1. reconstructed hydroxylated tetragonal SrTiO3(001), SrO-terminated, with OH bridging two Sr and lattice OH, after replacing 5.0 OH per nm² by Br, 1.21 nm² cell: r2SCAN+rVV10 (remark: a rebuilt layer, which a real surface needn't reach; from a provisional projection) mean Br-Sr ICOHP (added Br bonded to 4 Sr) -0.78 eV, mean Br-Sr bond order ICOBI (added Br bonded to 4 Sr) 0.11